Computed values

Within DFT-HSE06, MgAlGaSe2Te2 (space group C2) is found to have a theoretical band gap of 2.67 eV.

Within DFT-r2SCAN, a neutral Br monovacancy (site 4 of 6) in CsLi2YBr6 (space group P1) (30 atoms/cell) is found to have a theoretical maximum gap around the Fermi energy of 3.948 eV and a theoretical gap between the highest occupied and lowest unoccupied levels of 0.711 eV.

Au3GaSn (space group P21/m) was studied in DFT-HSE06 (remark: doubtful: it includes the strain energy of another functional's geometry), where its ΔHf equals -0.11 eV atom⁻¹.

Mg5Sc3 (space group I4/mmm) was studied in DFT-PBEsol, where its ΔHf equals -0.03 eV atom⁻¹.

Within vdW-DF3-opt1, a Sc atom occupying a Ta lattice site in TaS2 (tantalum(IV) sulfide) (space group R-3m) (Sc doping level: 8.33%) (remark: doubtful: the cells may differ in a second way, such as a distortion that only some of them made, so their differences needn't come from the stated change) is found to have a N(E) within ~0.4 eV of EF of 0.344 states/eV per atom.

Ga2Al6As5Sb3 (space group Cm) was studied in HSEsol, where its theoretical maximum gap around the Fermi energy equals 1.188 eV and its theoretical gap between the highest occupied and lowest unoccupied levels equals 1.188 eV.

Within DFT-HSE06, an As atom occupying a Sn lattice site in In2SnS (space group I-42d) (on 1 of 8 sublattice sites) is found to have a theoretical gap between the highest occupied and lowest unoccupied levels of 0.000 eV.

HfIrSn (space group Pnma) was studied in DFT-r2SCAN, where its cell length a equals 6.901 Å, its b-axis length equals 4.251 Å, its length of lattice vector c equals 7.901 Å, its density equals 14.02 g/cm^3, its ⟨dNN⟩ equals 2.717 Å and its mean bond length at the Hf site for 8-fold coordination equals 2.928 Å.

A N atom occupying an O lattice site (next to 1 V) in TaV3O10 (space group P-4m2) (N doping level: 10%) was studied in r²SCAN+rVV10, where its net spin magnetisation per cell equals 1 Bohr magnetons and its largest single-site spin moment (m_max) equals 0.582 Bohr magnetons.

Within DFT-HSE06, a Se atom occupying a N lattice site (next to 2 Nb and 4 Zr) in Zr2TiNb2N5 (space group I4mm) (on 1 of 25 sublattice sites) (remark: doubtful: it includes the strain energy of another functional's geometry) is found to have a ΔE_sub of 5.13 eV.

Within DFT-PBEsol, ZrV3Ni8Ga4 (space group Pm-3m) is found to have a N(E) within ~0.4 eV of EF of 0.876 states/eV per atom and a ΔH_mix relative to VNi2Ga (Fm-3m) and ZrNi2Ga (Fm-3m) of 6.903 meV atom⁻¹.

Within DFT-HSE06, an Al atom occupying a Zn lattice site in Mg5Zn (space group Pmmm) (on 1 of 12 sublattice sites) is found to have a N(E) within ~0.4 eV of EF of 0.336 states/eV per atom.

A neutral Pd monovacancy (site 1 of 5) in ZrPd14Sn (space group P4/mmm) (32-atom supercell, elemental reference states) was studied in DFT-HSE06 (remark: doubtful: it includes the strain energy of another functional's geometry), where its formation energy E_f equals 1.73 eV.

Within DFT-PBEsol, an Ag atom occupying an Au lattice site in Pt3Au (space group C2/m) (on 1 of 9 sublattice sites) is found to have a cell length a of 4.809 Å, a b-axis length of 2.775 Å, a length of lattice vector c of 9.410 Å, an average distance from the impurity site to the 12 nearest atoms of 2.810 Å and a relative change in mean atomic volume of -0.114 %.

A Si atom occupying a Ga lattice site (site 2 of 3) in Ga3Al3B2P8 (space group R3m) (Si doping level: 11.1%) was studied in DFT-HSE06, where its theoretical maximum gap around the Fermi energy equals 1.366 eV and its theoretical gap between the highest occupied and lowest unoccupied levels equals 0.000 eV.

The (101) surface of Mn2GeSe4 (space group I-42m) (5.1 Å film) was studied in MGGAC (remark: not the ground state), where its CBM depth below vacuum equals 4.42 eV.

A N atom occupying an O lattice site in pyrite iridium dioxide (on 1 of 16 sublattice sites) was studied in DFT-PBEsol, where its ΔE_sub equals 1.69 eV.

Within LDA (VWN), a (001) surface slab of CeTeCl (approx. thickness 8 Å, Se instead of the outermost Te) is found to have a N(E) within ~0.2 eV of EF of 3.969 states/eV per atom, a spin polarization P close to the Fermi level of 99.97 % and a largest single-site spin moment (m_max) of 1.016 Bohr magnetons.

Within DFT-r2SCAN, Ge substituting for Sn in Ga2SnBi2 (space group I4/mmm) (1 in 5) is found to have a N(E) within ~0.4 eV of EF of 0.510 states/eV per atom.

Within PET-OMat-S (machine-learned potential), Si substituting for Ga (next to 1 As and 3 P) in Ga6P2As3Sb (space group Pm) (1 in 12) is found to have a ΔE_sub of 1.17 eV.

Sn3Ge13 (space group Cm) was studied in AM05, where its theoretical gap between the highest occupied and lowest unoccupied levels equals 0.000 eV.

Within DFT-r2SCAN, a MoAl4(110) slab (space group I4/m) (9.3 Å thick film) is found to have a work function Φ of 4.11 eV.

Within DFT-r2SCAN, an YPdBi2(101) slab (space group P4/nmm) (8.2 Å thick film) is found to have a theoretical band gap of 0.00 eV.

An In atom occupying a Nb lattice site in a sheet of NbTe2 (niobium ditelluride) (on 1 of 12 sublattice sites) was studied in DFT-HSE06 (remark: doubtful: it includes the strain energy of another functional's geometry), where its ΔE_sub equals 1.77 eV.